DFT results

| formula | space group | system | method | result | experiment |
|---|---|---|---|---|---|
| Sb2GaPAs2 | Immm | at 2 GPa | r2SCAN meta-GGA | volume 21.3 Å³/atom | - |
| KCu2TaSe4 | Ama2 | -1% biaxial strain in the (010) plane | WC | computed band gap 1.63 eV | - |
| Zr4CN3 | R-3m | +1.2% biaxial strain in the (0001) plane | GGA-PBEsol | lattice constant a 3.282 Å; lattice constant c 31.49 Å; density 7.104 g/cm³; mean distance to the nearest neighbour 2.297 Å; shortest distance from N to its first shell of neighbours 2.292 Å; longest distance from N to its first shell of neighbours 2.331 Å | - |
| β-gallium oxide | No. 12 | - | GGA-PBEsol | shortest distance from O to its first shell of neighbours 1.840 Å; longest distance from O to its first shell of neighbours 2.077 Å | - |
| CdPbS$_2$ | No. 156 | - | rev-vdW-DF2 | volume 25.5 Å³/atom | - |
| GeHg$_2$ | No. 225 | - | PET-MAD-S 1.6 (machine-learned potential) | volume 24.8 Å³/atom | - |
| 4H-silicon carbide | - | +1.5% biaxial strain parallel to (0001) | GGA-PBE | energy relative to the unstrained cell 8.193 meV/atom; mean in-plane stress, positive in tension 8.172 GPa | - |
| FeMnPdNi | Pmmm | -2% uniaxial strain along [010] | GGA-PBE | net moment 1.84 μB/atom | - |
| WO3 | P4/nmm | - | MS2 | computed smallest direct gap 0.697 eV | WO3 (P21/c): smallest direct gap 3.5 eV (direct optical gap, photoelectrochemical) |
| BaOPbS | No. 160 | -1% uniaxial strain parallel to [0001] | GGA-PBE | mean transverse strain 0.273 % | - |
| SbFeO3 | R3c | no spin | DFT-LDA | density of states within about 0.2 eV of the Fermi level 0.800 states/eV per atom | - |
| GeSi$_{10}$Sn | No. 8 | (001) biaxial strain, ε$_∥$ = +2.4%, ε$_⊥$ = 0 | GGA-PBEsol | energy relative to the unstrained cell 15.36 meV/atom; mean in-plane stress, positive in tension 4.597 GPa | - |